Simulation summary

## LuAgSe2 [P-3m1]
DFT-r2SCAN results
formation energy: -1.35 eV per atom

## MnCoRh2 [P4/mmm]
DFT-r2SCAN results
formation energy: -0.20 eV per atom

## C15 TaCo2 [No. 227]
DFT-r2SCAN results
formation energy: -0.10 eV per atom

## Sr3Au4As2 [No. 12]
r2SCAN+rVV10 results
formation energy: -0.93 eV per atom

## BaYbFe4O7 [No. 4]
r2SCAN+U results
formation energy: -2.16 eV per atom

## La2YIn3Te6 [C2/m]
r2SCAN+rVV10 results
formation energy: -1.19 eV per atom

## PbFe(SeO4)2 [C2/m]
r2SCAN+U results
formation energy: -1.11 eV per atom

## CsTl2AlF6 [No. 166]
DFT-r2SCAN results
formation energy: -2.96 eV per atom

## La2Co3ZnGe4 [No. 115]
DFT-r2SCAN results
formation energy: -0.49 eV per atom

## ZrPd4Zn5 [No. 123]
DFT-r2SCAN results
formation energy: -0.52 eV per atom

## C6H18B10O2 [No. 2]
r2SCAN+rVV10 results
formation energy: -0.27 eV per atom

## ordered CaMg0.5Zn1.5Ga2 [No. 115]
DFT-r2SCAN results
formation energy: -0.37 eV per atom

## Sr2CaPd [No. 63]
DFT-r2SCAN results
formation energy: -0.36 eV per atom

## Ti2NbSb2 [No. 36]
DFT-r2SCAN results
formation energy: -0.42 eV per atom

## Zr11Os4 [No. 225]
DFT-r2SCAN results
formation energy: -0.33 eV per atom

## FePd6Al [No. 65]
DFT-r2SCAN results
formation energy: -0.38 eV per atom